Simulation summary

crystal  system  theory  remark  distance from the attacked Si to the leaving H [Å]  distance from the attacked Si to the molecule's Cl [Å]  distance from the molecule's Cl to the transferred H [Å]  distance from the leaving H to the transferred H [Å]
hydrogenated amorphous silicon carbonitride (SiCN:H) with 39% H (modelled as Si36N22C28H54)  reaction Si-H + HCl → Si-Cl + H2 of one molecule with one Si-H bond, at one 1.49 Å bond picked as typical, with the attacked Si bonded to 2 H and 2 C, and the leaving H to 1 Si, with the molecule beside it, before it reacts  r²SCAN+rVV10  the glass is a bond-switching model  1.49  4.02  1.37  4.21